Mg₂RhSn [P6₃/mmc, No. 194] was studied in r2SCAN, where its rigidity modulus equals 44 GPa and its modulus of elasticity equals 112 GPa. Within r2SCAN+U, Fe₂HfMnO₂₄P₆Sb [P1, No. 1] is found to have a B0 of 97 GPa. Ni₃Sr₂ [R-3m, No. 166] was studied in r2SCAN, where its volume per atom equals 25 Å³/atom. Within r2SCAN+rVV10, Mo₇N₁₃ [R3m, No. 160] is found to have a volume per atom of 9 Å³/atom.